First-principles data

Task: estimate the rev-vdW-DF2 result for the band of the O-H stretch of weakly hydrogen-bonded OH bonded to Si (the 3rd highest in wavenumber of 3 such; one mode per cell) at the reacting site after the step O-H* + HfI4 → O-HfI3* + HI on SiO2(101) (α-cristobalite, 4.9 single silanols/nm²) (1.6 nm² cell) (remark: not checked against measurements; the product may have lower forms).
Answer: IR band intensity per simulation cell (electric field along the surface normal) 130 km/mol